Calculated properties

Calculations on vacant O site near the boundary between non-crystalline Al2O3 and non-crystalline InGa3Zn2O8 (distance to interface 1 = 3.0 Å, in a-Al2O3, Al coordination number 3) with HISS (remark: one site in one model; a metastable level in HSE06; a nearby site is lower; a lower state of another sort isn't counted; a lower structure may be missing; the same calculation in HSE06 missed its lab check) yield a transition level above valence band of amorphous InGa3Zn2O8 (+2/+1) of 3.70 eV.